Relaxed structures from a DFT study of a Ga vacancy near the interface of HfO2 on GaN(0001)

They can include metastable forms and reference structures, such as a clean host or a free molecule. Learned potentials proposed many of the starting structures, and made any amorphous part.

A periodic cell (Ga74H4Hf36N75O73, charge +1, net moment 2 μB), relaxed in r2SCAN:
262
Lattice="11.4785 0 0 -0.4415 11.47 0 0.3635 -0.1144 23.3649" pbc="T T T"
N 6.707 0.465 0.077
N 8.948 2.647 0.132
N 5.756 3.469 0.096
N 2.57 4.054 0.13
N 10.246 7.912 0.085
N 0.995 10.301 0.059
N 0.582 1.688 0.197
N 10.951 4.752 0.224
N 4.817 6.463 0.168
N 1.813 7.106 0.241
N 6.97 8.677 0.192
N 4.126 9.393 0.181
N 3.65 1.052 0.296
N 7.988 5.682 0.294
N 9.327 10.98 0.29
Ga 0.519 8.501 0.725
Ga 8.799 9.124 0.669
Ga 2.783 10.663 0.74
Ga 8.477 0.887 0.794
Ga 5.381 1.697 0.845
Ga 7.534 3.837 0.813
Ga 4.357 4.645 0.758
Ga 1.229 5.3 0.84
Ga 9.814 6.157 0.843
Ga 5.821 10.117 0.827
Ga 0.113 -0.005 0.915
Ga 2.243 2.272 0.904
Ga 10.731 2.949 0.883
Ga 6.605 6.911 0.942
Ga 3.537 7.689 0.965
N 4.444 4.627 2.75
N 0.502 8.449 2.714
N 8.872 9.184 2.692
N 2.728 10.726 2.73
N 0.063 -0.006 2.834
N 8.462 0.804 2.751
N 5.377 1.591 2.779
N 2.277 2.309 2.835
N 10.671 3.042 2.833
N 7.57 3.858 2.777
N 1.353 5.362 2.793
N 9.768 6.151 2.796
N 6.657 6.901 2.85
N 5.814 10.02 2.781
N 3.573 7.68 2.869
Ga 6.706 0.315 3.418
Ga 3.616 1.03 3.401
Ga 8.893 2.571 3.426
Ga 5.792 3.376 3.41
Ga 2.699 4.106 3.42
Ga 11.074 4.846 3.424
Ga 8.011 5.636 3.438
Ga 1.784 7.157 3.41
Ga 10.208 7.95 3.375
Ga 7.128 8.712 3.399
Ga 4.052 9.483 3.414
Ga 0.975 10.203 3.403
Ga 9.313 10.953 3.386
Ga 0.51 1.781 3.458
Ga 4.891 6.385 3.452
N 3.618 1.032 5.35
N 10.216 7.928 5.346
N 9.33 10.964 5.349
N 6.707 0.273 5.363
N 0.509 1.796 5.399
N 8.9 2.558 5.388
N 5.816 3.341 5.37
N 2.723 4.099 5.376
N 11.094 4.851 5.383
N 8.018 5.627 5.394
N 4.926 6.392 5.4
N 1.819 7.152 5.371
N 7.137 8.679 5.363
N 4.056 9.452 5.361
N 0.962 10.209 5.355
Ga 11.538 0.003 5.982
Ga 8.465 0.766 6.015
Ga 5.384 1.538 5.983
Ga 2.288 2.299 5.978
Ga 10.664 3.069 6.026
Ga 7.586 3.838 6.011
Ga 4.491 4.607 6.002
Ga 1.384 5.362 5.988
Ga 9.79 6.146 5.999
Ga 6.696 6.907 6.022
Ga 3.595 7.677 5.99
Ga 0.496 8.435 5.985
Ga 8.894 9.192 6.011
Ga 5.819 9.955 6.003
Ga 2.731 10.72 5.987
N 11.539 0.015 7.936
N 5.405 1.513 7.93
N 2.293 2.3 7.925
N 0.503 8.431 7.941
N 5.829 9.924 7.942
N 2.731 10.719 7.917
N 8.473 0.743 7.975
N 10.676 3.066 8.004
N 7.612 3.826 7.977
N 4.52 4.604 7.961
N 1.4 5.35 7.951
N 9.805 6.135 7.963
N 6.707 6.884 8.011
N 3.6 7.663 7.959
N 8.904 9.185 7.974
Ga 3.628 1.026 8.546
Ga 5.835 3.289 8.542
Ga 2.747 4.075 8.521
Ga 1.835 7.154 8.499
Ga 0.966 10.23 8.525
Ga 6.704 0.214 8.61
Ga 0.544 1.775 8.576
Ga 8.907 2.511 8.596
Ga 11.114 4.864 8.604
Ga 8.06 5.611 8.599
Ga 4.912 6.407 8.568
Ga 10.221 7.919 8.608
Ga 7.144 8.69 8.639
Ga 4.056 9.454 8.641
Ga 9.365 10.954 8.633
O 1.602 7.062 10.38
N 3.631 1.084 10.472
N 5.87 3.241 10.48
N 2.782 4.09 10.468
N 4.063 9.556 10.5
N 0.967 10.238 10.456
N 6.739 0.177 10.569
N 0.57 1.778 10.556
N 8.914 2.473 10.59
N 11.14 4.847 10.609
N 8.131 5.575 10.593
N 4.985 6.292 10.625
N 10.235 7.922 10.561
N 7.155 8.667 10.607
N 9.4 10.949 10.61
Ga 0.54 8.487 11.014
Ga 5.41 1.452 11.141
Ga 2.346 2.314 11.117
Ga 10.694 3.036 11.064
Ga 7.596 3.784 11.079
Ga 4.541 4.422 11.125
Ga 1.48 5.32 11.056
Ga 6.836 6.874 11.136
Ga 2.754 10.728 11.051
Ga 11.609 -0.01 11.229
Ga 8.455 0.652 11.198
Ga 9.869 6.172 11.285
Ga 8.929 9.178 11.327
Ga 5.723 9.872 11.258
N 4.256 7.006 11.481
O 0.859 8.513 12.834
O 2.487 11.064 12.842
O 5.348 1.267 12.945
O 10.6 2.803 12.927
O 1.791 5.388 12.905
H 8.954 9.184 12.879
O 2.358 2.578 13.008
O 7.493 3.67 12.959
O 4.643 4.22 12.975
O 6.654 6.634 12.968
O 0.34 0.044 13.12
O 8.314 0.559 13.176
O 10.113 6.444 13.183
O 5.653 9.689 13.169
Hf 8.846 2.438 13.881
Hf 0.669 6.762 13.909
Hf 0.662 1.889 14.022
Hf 3.968 0.731 14.175
Hf 6.238 4.889 14.155
Hf 5.741 7.985 14.2
Hf 1.22 10.096 14.229
Hf 3.051 4.332 14.267
O 4.541 6.043 14.693
Hf 7.038 11.105 14.834
O 7.268 9.004 14.932
O 1.975 0.842 15.148
O 8.938 4.043 15.052
Hf 9.247 6.101 15.13
O 3.038 10.306 15.134
O 11.182 5.568 15.236
O 1.413 3.372 15.285
O 2.161 6.001 15.289
O 1.022 8.19 15.268
O 10.462 1.78 15.352
O 4.037 2.497 15.357
O 7.221 6.325 15.405
O 5.584 0.315 15.533
O 7.797 1.666 15.594
O -0.05 10.262 15.78
O 6.148 3.979 15.877
O 4.613 8.391 15.901
O 8.683 10.802 16.018
O 9.724 7.854 16.182
Hf 3.57 6.851 16.558
Hf 10.859 0.212 16.749
Hf 0.914 4.94 16.679
Hf 5.968 2.145 16.756
Hf 8.051 8.898 16.802
Hf 4.201 10.297 16.795
Hf 2.644 2.137 16.898
Hf 9.22 3.02 16.907
O 2.83 4.352 17.016
O 6.33 10.135 17.029
O 9.084 5.262 17.102
Hf 0.125 8.558 17.072
O 4.996 5.793 17.32
O 3.577 0.424 17.631
O 0.913 1.386 17.581
O 11.069 3.795 17.595
Hf 6.956 5.337 17.608
O 2.153 8.835 17.57
O 0.291 6.522 17.73
O 7.469 3.202 17.775
O 7.202 7.438 17.927
O 9.859 1.434 18.081
O 4.368 2.699 18.149
O 10.699 10.123 18.165
O 6.123 0.812 18.346
O 3.068 6.626 18.631
O 8.242 9.637 18.731
O 4.5 9.666 18.73
Hf 3.864 4.698 18.814
Hf 10.128 5.558 18.9
Hf 6.404 10.512 19.146
Hf 11.531 2.378 19.232
O 1.945 3.349 19.276
O 5.839 4.705 19.286
O 8.178 5.633 19.325
O 10.055 7.576 19.277
Hf 2.867 8.699 19.477
Hf 4.373 0.999 19.633
O 10.017 3.684 19.733
Hf 7.945 7.597 19.881
Hf 9.705 10.494 19.959
O 11.495 0.589 20.246
O 2.494 10.575 20.251
O 8.399 0.164 20.432
O 6.459 8.919 20.465
O 5.745 -0.047 20.726
O 1.408 7.824 20.732
O 5.515 2.416 20.759
O 3.854 4.754 20.942
O 4.038 7.796 20.928
O 2.84 1.519 21.009
O 9.076 8.852 21.148
O 11.301 9.811 21.082
Hf 6.194 4.359 21.204
O 1.284 5.234 21.166
O 10.061 5.869 21.171
O 11.662 2.863 21.313
O 7.919 3.339 21.314
O 6.803 6.46 21.312
Hf 10.858 7.789 21.287
Hf 7.119 1.292 21.484
Hf 2.11 3.429 21.465
Hf 1.122 11.306 21.462
Hf 2.667 6.475 21.64
Hf 10.001 3.913 21.768
Hf 5.707 8.049 22.077
H 4.001 1.046 22.646
H 9.744 10.901 22.64
H 8.256 5.789 22.664

A periodic cell (Ga74H4Hf36N75O73, charge -1), relaxed in r2SCAN:
262
Lattice="11.4785 0 0 -0.4415 11.47 0 0.3635 -0.1144 23.3649" pbc="T T T"
N 0.992 10.334 0.035
N 6.709 0.485 0.054
N 5.748 3.521 0.117
N 10.244 7.933 0.081
N 0.6 1.787 0.244
N 8.954 2.693 0.178
N 2.574 4.1 0.154
N 10.955 4.787 0.249
N 4.809 6.503 0.211
N 1.809 7.124 0.249
N 6.968 8.701 0.192
N 4.118 9.424 0.177
N 3.656 1.096 0.312
N 7.981 5.714 0.315
N 9.336 11.023 0.261
Ga 8.802 9.157 0.643
Ga 0.517 8.525 0.71
Ga 2.784 10.705 0.729
Ga 8.478 0.926 0.782
Ga 5.395 1.74 0.828
Ga 7.527 3.876 0.832
Ga 4.356 4.689 0.78
Ga 9.81 6.181 0.847
Ga 5.819 10.135 0.815
Ga 0.127 0.064 0.879
Ga 2.268 2.329 0.944
Ga 10.729 3.011 0.923
Ga 1.227 5.327 0.871
Ga 6.604 6.946 0.954
Ga 3.524 7.728 0.974
N 8.468 0.845 2.743
N 0.508 8.491 2.708
N 8.879 9.228 2.68
N 2.735 10.769 2.725
N 0.074 0.043 2.81
N 5.391 1.637 2.774
N 7.57 3.904 2.797
N 4.45 4.675 2.773
N 1.36 5.405 2.823
N 9.77 6.193 2.807
N 5.82 10.061 2.776
N 2.295 2.36 2.869
N 10.675 3.09 2.869
N 6.663 6.945 2.862
N 3.577 7.726 2.88
Ga 6.713 0.355 3.415
Ga 3.633 1.072 3.405
Ga 8.893 2.614 3.435
Ga 5.794 3.423 3.43
Ga 11.078 4.897 3.448
Ga 1.792 7.204 3.425
Ga 10.213 7.994 3.373
Ga 7.138 8.755 3.402
Ga 4.06 9.526 3.419
Ga 0.979 10.247 3.391
Ga 9.325 10.997 3.373
Ga 0.521 1.824 3.462
Ga 2.715 4.158 3.455
Ga 8.014 5.683 3.459
Ga 4.899 6.434 3.47
N 10.231 7.973 5.346
N 0.974 10.255 5.343
N 9.345 11.012 5.338
N 6.718 0.321 5.359
N 3.635 1.08 5.35
N 0.527 1.843 5.401
N 8.906 2.607 5.394
N 5.82 3.4 5.392
N 2.748 4.156 5.407
N 11.106 4.902 5.402
N 8.023 5.68 5.412
N 4.943 6.448 5.411
N 1.84 7.201 5.383
N 7.151 8.724 5.365
N 4.072 9.498 5.367
Ga 11.553 0.049 5.98
Ga 8.477 0.811 6.013
Ga 5.399 1.591 5.992
Ga 2.307 2.351 5.987
Ga 10.675 3.114 6.029
Ga 7.596 3.892 6.033
Ga 1.399 5.413 6.01
Ga 9.795 6.194 6.019
Ga 3.62 7.722 6.024
Ga 0.513 8.48 5.987
Ga 8.907 9.239 6.012
Ga 5.839 10.001 6.014
Ga 2.745 10.768 5.983
Ga 4.513 4.684 6.062
Ga 6.701 6.959 6.07
N 11.561 0.063 7.927
N 5.42 1.572 7.929
N 2.315 2.359 7.928
N 0.529 8.473 7.936
N 5.861 9.968 7.947
N 2.745 10.775 7.905
N 8.49 0.79 7.964
N 10.692 3.109 7.997
N 7.626 3.883 7.989
N 4.55 4.709 8.022
N 1.419 5.4 7.964
N 9.814 6.178 7.976
N 6.715 6.942 8.046
N 3.629 7.718 7.982
N 8.927 9.232 7.966
Ga 3.646 1.078 8.548
Ga 2.782 4.134 8.544
Ga 1.867 7.202 8.513
Ga 0.987 10.275 8.52
Ga 6.717 0.264 8.614
Ga 0.563 1.825 8.577
Ga 8.919 2.56 8.597
Ga 5.844 3.356 8.565
Ga 11.132 4.904 8.608
Ga 8.06 5.671 8.65
Ga 10.244 7.967 8.604
Ga 4.078 9.516 8.64
Ga 9.384 11.001 8.623
Ga 7.177 8.729 8.684
Ga 4.936 6.522 8.778
O 1.666 7.098 10.394
N 0.989 10.272 10.443
N 3.646 1.126 10.464
N 0.588 1.818 10.548
N 5.872 3.296 10.483
N 2.821 4.128 10.48
N 10.28 7.961 10.541
N 4.082 9.611 10.483
N 6.744 0.22 10.553
N 8.929 2.506 10.57
N 11.177 4.87 10.6
N 8.17 5.608 10.626
N 7.229 8.706 10.644
N 9.428 10.995 10.584
N 5.103 6.35 10.812
Ga 0.581 8.517 11.008
Ga 2.778 10.77 11.04
Ga 5.427 1.508 11.138
Ga 2.369 2.357 11.109
Ga 10.701 3.065 11.072
Ga 7.606 3.816 11.084
Ga 1.512 5.347 11.051
Ga 11.63 0.027 11.207
Ga 8.463 0.677 11.173
Ga 4.581 4.54 11.166
Ga 9.905 6.204 11.252
Ga 6.91 6.919 11.35
Ga 8.986 9.227 11.326
Ga 5.739 9.88 11.267
N 4.971 7.22 12.038
O 0.882 8.51 12.821
O 2.463 11.078 12.822
O 5.314 1.306 12.934
O 10.568 2.784 12.923
O 7.436 3.544 12.932
O 1.838 5.406 12.894
H 9.077 9.247 12.877
O 2.332 2.587 12.991
O 4.686 4.176 12.998
O 0.322 0.041 13.096
O 8.315 0.516 13.126
O 10.188 6.474 13.112
O 5.698 9.926 13.184
O 7.237 6.48 13.274
Hf 5.54 7.876 13.808
Hf 8.793 2.369 13.879
Hf 0.67 6.748 13.894
Hf 0.629 1.879 14.017
Hf 3.965 0.711 14.16
Hf 3.067 4.275 14.235
Hf 6.295 4.838 14.193
Hf 1.185 10.092 14.206
O 4.58 5.948 14.707
Hf 6.938 10.929 14.68
O 7.159 8.859 14.779
O 8.845 4.063 14.978
Hf 9.142 6.114 14.972
O 1.973 0.833 15.115
O 2.987 10.276 15.096
O 1.37 3.369 15.23
O 11.105 5.59 15.197
O 10.416 1.746 15.333
O 2.172 5.946 15.304
O 0.971 8.172 15.251
O 4.003 2.476 15.35
O 5.551 0.253 15.515
O 7.773 1.626 15.571
O 7.23 6.286 15.714
O -0.086 10.264 15.749
O 4.521 8.336 15.751
O 6.169 3.891 15.879
O 8.585 10.626 15.947
O 9.646 7.798 16.151
Hf 3.63 6.77 16.502
Hf 0.85 4.909 16.623
Hf 10.669 0.101 16.699
Hf 5.976 2.06 16.738
Hf 7.814 8.64 16.652
Hf 4.147 10.194 16.738
Hf 2.587 2.043 16.88
Hf 9.189 2.999 16.868
Hf 0.046 8.514 17.033
O 6.248 10.013 16.965
O 2.683 4.207 17.118
O 9.082 5.16 17.104
O 4.936 5.595 17.301
O 0.847 1.314 17.539
O 3.553 0.34 17.618
O 11.07 3.73 17.585
Hf 6.948 5.263 17.611
O 2.055 8.805 17.574
O 0.247 6.478 17.712
O 7.458 3.115 17.79
O 9.803 1.396 18.046
O 7.014 7.365 18.041
O 10.665 10.081 18.131
O 4.34 2.611 18.158
O 6.112 0.72 18.332
O 3.077 6.572 18.602
O 8.208 9.506 18.639
O 4.473 9.519 18.672
Hf 3.822 4.6 18.822
Hf 10.109 5.492 18.863
Hf 6.376 10.386 19.066
Hf 11.489 2.286 19.203
O 5.803 4.623 19.302
O 8.164 5.571 19.334
O 10.034 7.511 19.283
O 1.904 3.21 19.378
Hf 2.833 8.571 19.424
Hf 4.342 0.918 19.601
O 10.004 3.636 19.721
Hf 7.917 7.529 19.88
Hf 9.665 10.376 19.903
O 11.453 0.501 20.23
O 2.494 10.487 20.184
O 8.381 0.058 20.365
O 6.45 8.88 20.477
O 1.403 7.712 20.733
O 5.277 11.323 20.677
O 5.493 2.329 20.772
O 2.834 1.412 21.048
O 3.84 4.674 20.957
O 4.014 7.724 20.951
O 11.308 9.705 20.999
O 9.059 8.794 21.144
Hf 6.175 4.279 21.194
O 1.267 5.148 21.192
O 10.03 5.814 21.195
O 11.585 2.769 21.33
O 7.903 3.231 21.311
O 6.765 6.406 21.332
Hf 10.85 7.711 21.27
Hf 7.095 1.181 21.406
Hf 1.122 11.195 21.374
Hf 2.03 3.32 21.504
Hf 2.67 6.378 21.667
Hf 9.964 3.862 21.751
Hf 5.679 8.022 22.069
H 9.739 10.96 22.61
H 3.969 1.089 22.662
H 8.247 5.801 22.681

A periodic cell (Ga74H4Hf36N75O73, charge +2, net moment 1 μB), relaxed in r2SCAN:
262
Lattice="11.4785 0 0 -0.4415 11.47 0 0.3635 -0.1144 23.3649" pbc="T T T"
N 6.704 0.456 0.083
N 8.943 2.633 0.12
N 5.755 3.453 0.098
N 2.566 4.038 0.122
N 10.244 7.906 0.086
N 0.992 10.292 0.064
N 0.574 1.66 0.181
N 10.949 4.741 0.218
N 4.818 6.448 0.161
N 1.811 7.098 0.237
N 6.967 8.668 0.195
N 4.125 9.382 0.185
N 3.646 1.038 0.292
N 7.987 5.672 0.29
N 9.322 10.967 0.296
Ga 0.518 8.494 0.725
Ga 8.794 9.114 0.672
Ga 2.779 10.649 0.739
Ga 8.475 0.875 0.795
Ga 5.376 1.682 0.849
Ga 7.536 3.825 0.808
Ga 4.353 4.63 0.755
Ga 1.227 5.291 0.828
Ga 9.814 6.149 0.839
Ga 5.82 10.11 0.829
Ga 2.234 2.255 0.891
Ga 10.729 2.932 0.869
Ga 6.603 6.901 0.938
Ga -0.335 11.445 0.922
Ga 3.538 7.675 0.962
N 4.44 4.611 2.748
N 0.498 8.437 2.714
N 8.868 9.171 2.696
N 2.725 10.713 2.732
N 8.459 0.79 2.754
N 5.372 1.575 2.783
N 2.271 2.29 2.825
N 10.669 3.025 2.823
N 7.569 3.844 2.773
N 1.349 5.347 2.784
N 9.766 6.138 2.793
N 6.654 6.888 2.849
N 5.812 10.008 2.784
N -0.381 11.449 2.84
N 3.57 7.665 2.869
Ga 6.703 0.302 3.418
Ga 3.61 1.015 3.4
Ga 8.892 2.557 3.421
Ga 5.792 3.361 3.401
Ga 2.691 4.087 3.406
Ga 11.069 4.83 3.413
Ga 8.01 5.621 3.43
Ga 4.888 6.369 3.443
Ga 1.777 7.14 3.398
Ga 10.205 7.936 3.371
Ga 7.125 8.7 3.394
Ga 4.05 9.471 3.406
Ga 0.974 10.188 3.404
Ga 9.309 10.94 3.387
Ga 0.505 1.767 3.454
N 10.211 7.913 5.345
N 6.704 0.258 5.368
N 3.615 1.014 5.356
N 0.505 1.78 5.399
N 8.896 2.542 5.388
N 5.814 3.323 5.366
N 2.713 4.078 5.366
N 11.087 4.832 5.377
N 8.015 5.611 5.39
N 4.921 6.375 5.401
N 1.808 7.133 5.362
N 7.134 8.668 5.364
N 4.053 9.438 5.359
N 0.962 10.194 5.361
N 9.327 10.951 5.352
Ga 11.535 -0.013 5.981
Ga 8.463 0.751 6.013
Ga 5.381 1.523 5.981
Ga 2.281 2.28 5.973
Ga 10.659 3.053 6.022
Ga 7.584 3.823 6.005
Ga 4.481 4.58 5.973
Ga 1.375 5.341 5.975
Ga 9.787 6.13 5.992
Ga 6.699 6.894 6.001
Ga 3.578 7.664 5.958
Ga 0.49 8.419 5.979
Ga 8.893 9.179 6.007
Ga 5.815 9.942 5.998
Ga 2.729 10.702 5.988
N 11.54 -0.005 7.939
N 5.403 1.502 7.937
N 2.292 2.276 7.927
N 4.504 4.574 7.943
N 1.389 5.325 7.943
N 3.579 7.641 7.936
N 0.497 8.413 7.939
N 5.819 9.91 7.949
N 2.741 10.688 7.933
N 8.469 0.726 7.979
N 10.669 3.046 8.005
N 7.605 3.813 7.977
N 9.799 6.12 7.961
N 6.703 6.873 8.007
N 8.903 9.173 7.972
Ga 4.901 6.377 8.444
Ga 3.628 1.005 8.541
Ga 5.83 3.282 8.533
Ga 2.732 4.053 8.51
Ga 1.813 7.125 8.489
Ga 0.963 10.209 8.525
Ga 6.703 0.203 8.608
Ga 0.539 1.756 8.575
Ga 8.9 2.496 8.596
Ga 11.103 4.845 8.6
Ga 8.057 5.596 8.594
Ga 10.216 7.903 8.604
Ga 7.148 8.682 8.629
Ga 4.057 9.408 8.616
Ga 9.365 10.942 8.636
O 1.581 7.029 10.372
N 3.642 1.023 10.472
N 5.848 3.281 10.48
N 2.768 4.071 10.465
N 4.083 9.416 10.523
N 0.976 10.211 10.459
N 6.72 0.165 10.577
N 0.573 1.762 10.555
N 8.895 2.46 10.592
N 11.123 4.825 10.607
N 8.117 5.574 10.593
N 4.913 6.502 10.568
N 10.23 7.907 10.56
N 7.174 8.678 10.597
N 9.403 10.947 10.618
Ga 0.532 8.462 11.018
Ga 5.406 1.454 11.147
Ga 2.349 2.267 11.128
Ga 10.685 3.013 11.061
Ga 7.592 3.783 11.089
Ga 1.453 5.292 11.072
Ga 6.869 6.901 11.14
Ga 2.76 10.665 11.066
Ga 11.618 -0.025 11.237
Ga 8.449 0.641 11.218
Ga 4.487 4.384 11.157
N 4.177 7.232 11.248
Ga 9.869 6.16 11.293
Ga 8.948 9.176 11.331
Ga 5.758 9.859 11.284
O 0.876 8.509 12.831
O 2.518 11.04 12.843
O 5.34 1.302 12.945
O 10.607 2.802 12.924
O 1.814 5.395 12.908
O 6.535 6.631 12.919
H 8.955 9.164 12.881
O 2.387 2.551 13.012
O 7.492 3.672 12.962
O 4.635 4.271 12.976
O 0.362 0.049 13.121
O 8.305 0.572 13.192
O 10.118 6.436 13.186
O 5.64 9.632 13.161
Hf 8.862 2.447 13.893
Hf 0.681 6.765 13.915
Hf 0.676 1.902 14.029
Hf 3.961 0.755 14.178
Hf 6.256 4.896 14.165
Hf 1.23 10.097 14.24
Hf 3.073 4.354 14.334
Hf 5.79 7.982 14.266
O 4.546 6.038 14.731
O 7.308 9.047 14.945
Hf 7.056 11.14 14.895
O 8.926 4.061 15.053
O 3.044 10.33 15.146
O 1.98 0.855 15.157
O 11.196 5.568 15.248
Hf 9.267 6.112 15.151
O 1.418 3.389 15.292
O 2.158 6.035 15.291
O 7.232 6.379 15.321
O 1.019 8.206 15.268
O 10.471 1.799 15.353
O 4.04 2.529 15.357
O 5.583 0.352 15.537
O 7.811 1.691 15.616
O -0.04 10.277 15.787
O 6.156 4.017 15.902
O 4.619 8.414 15.919
O 8.705 10.841 16.048
O 9.741 7.871 16.187
Hf 3.569 6.875 16.578
Hf 0.932 4.96 16.699
Hf 10.889 0.237 16.76
Hf 5.973 2.173 16.777
Hf 8.092 8.933 16.821
Hf 4.213 10.327 16.799
Hf 2.656 2.161 16.918
Hf 9.222 3.037 16.919
O 2.884 4.403 16.961
O 6.35 10.175 17.021
O 9.077 5.282 17.107
Hf 0.136 8.577 17.082
O 5.021 5.856 17.355
O 3.581 0.449 17.637
O 0.927 1.406 17.591
O 11.07 3.818 17.592
Hf 6.96 5.351 17.646
O 2.163 8.848 17.573
O 0.291 6.541 17.734
O 7.475 3.216 17.794
O 7.234 7.457 17.912
O 9.873 1.457 18.086
O 4.376 2.726 18.15
O 10.699 10.14 18.17
O 6.122 0.833 18.351
O 3.05 6.636 18.634
O 4.507 9.696 18.732
O 8.244 9.661 18.748
Hf 3.875 4.726 18.808
Hf 10.134 5.579 18.909
Hf 11.538 2.403 19.232
O 1.955 3.394 19.219
Hf 6.41 10.539 19.159
O 5.846 4.712 19.301
O 8.184 5.657 19.337
O 10.059 7.599 19.281
Hf 2.869 8.739 19.486
Hf 4.377 1.013 19.646
O 10.017 3.7 19.731
Hf 7.95 7.623 19.884
Hf 9.709 10.523 19.97
O 11.499 0.613 20.246
O 2.5 10.604 20.269
O 8.399 0.189 20.44
O 6.458 8.937 20.467
O 5.751 -0.028 20.736
O 1.406 7.856 20.73
O 5.514 2.432 20.769
O 3.851 4.777 20.937
O 4.04 7.816 20.918
O 2.829 1.552 20.988
O 11.297 9.84 21.099
Hf 6.192 4.375 21.225
O 1.284 5.255 21.151
O 10.073 5.883 21.169
O 9.077 8.871 21.155
O 11.683 2.889 21.302
O 7.919 3.366 21.319
O 6.805 6.475 21.309
Hf 10.857 7.812 21.29
Hf 7.123 1.316 21.502
Hf 2.132 3.462 21.45
Hf 1.114 11.339 21.48
Hf 2.659 6.504 21.627
Hf 10.008 3.926 21.766
Hf 5.708 8.054 22.074
H 4.013 1.03 22.642
H 9.743 10.883 22.646
H 8.258 5.784 22.661
